Simulation summary

Crystal & Symmetry & Case & Method & Remark & Result \\
\hline
hexagonal CaNi$_{2}$Zn$_{3}$ & No. 191 & Fe-for-Ni substitution, on 1 of 12 sublattice sites & r2SCAN+rVV10 & - & spin polarisation in the vicinity of the Fermi level -2.88 %; cell spin magnetic moment 1.704 μB; largest on-site spin moment 2.618 μB \\
orthorhombic Co$_{3}$MoW$_{2}$ & No. 25 & - & PBEsol & - & cell volume per atom 12.8 A^3/atom \\
cobalt trichloride (CoCl$_{3}$) & - & 2D slab & N12-SX & - & theoretical largest spacing between adjacent energy levels near the Fermi level 3.831 eV; theoretical energy separation between the highest filled and lowest empty states 3.831 eV \\
SnZnSe2 & P63mc & sheet, 3 layers & SevenNet-l3i5+D3(BJ) (machine-learned potential) & - & cleavage energy 0.34 J m-2 \\
ScNi2Zn & P4/mmm & (110) surface, 8.8 Å film & HSE06 & doubtful: it includes the strain energy of another functional's geometry & E$_{surf}$ 1.31 J m-2 \\
HfRuCo4 & F-43m & - & mBEEF & - & electronic DOS in a window of about ±0.4 eV centered on the Fermi energy 0.919 states/eV per atom; spin polarisation in the vicinity of the Fermi level -51.20 %; largest on-site spin moment 1.704 μB \\
G-phase Al$_{12}$Mn & - & vanadium-for-Mn substitution, on 1 of 4 sublattice sites & r²SCAN & - & lattice constant a 7.442 angstrom; average distance from the dopant site to its 12 nearest neighbors 2.666 angstrom; atomic volume change ΔΩ/Ω$_{0}$ 1.097 % \\
Na3Ag2AuC6 & C2/m & - & LDA & - & energy of mixing ΔE$_{mix}$ (reference states: NaAgC$_{2}$ and NaAuC$_{2}$, both in space group P4/mmm) -1.911 meV per atom \\
tetragonal Fe$_{2}$SnU$_{2}$(100) slab & No. 127 & 7.2 Å thick film & LDA & - & magnetic moment 0.23 Bohr magnetons per atom \\
wolframite-type scandium tantalate & No. 13 & - & r²SCAN & - & cell volume per atom 11.7 A^3/atom \\
cubic Cu$_{6}$O$_{8}$Sn & No. 225 & neutral O-site vacancy, 30-atom host supercell & PBEsol+D3(BJ) & - & electronic DOS in a window of about ±0.4 eV centered on the Fermi energy 0.450 states/eV per atom \\
rhombohedral CoSi$_{4}$Ti(11$\bar{2}$0) slab & No. 166 & 5.4 Å thick film & SCAN+rVV10 & - & electronic DOS in a window of about ±0.2 eV centered on the Fermi energy 0.531 states/eV per atom \\
tetragonal NbPdTi$_{2}$(110) slab & No. 123 & 11.2 Å thick film & r²SCAN & - & vacuum work function 4.19 eV \\
tetragonal AuFeHfSi$_{2}$ & No. 119 & - & r²SCAN & - & electronic DOS in a window of about ±0.4 eV centered on the Fermi energy 0.505 states/eV per atom \\
LiCaBi & Pnma & (100) surface, 11.5 Å film & HSE06 & doubtful: the cell's symmetry or starting geometry may have kept it from a lower structure & EA 2.80 eV \\
tetragonal KP$_{2}$Rh$_{2}$(101) slab & No. 139 & 7.4 Å thick film & r2SCAN+SOC & - & E$_{surf}$ 1.07 J m-2 \\